{"compound": "reduced-density amorphous InGaZnO₄ (ρ = 4.75 g cm⁻³)", "system": "Zn atom (bonded to 4 O; 3.42 Å from the defect) at interstitial H (charge +1; as a hydroxyl; nearest metals Zn at 2.5 Å, Ga at 2.6 Å, Zn at 2.6 Å, In at 2.6 Å and In at 2.8 Å)", "method": "r2SCAN meta-GGA", "remark": "such values missed their lab check; a learned potential made the glass", "⁶⁷Zn NQCC (C_Q) [MHz]": 27.5, "η (EFG)": 0.29}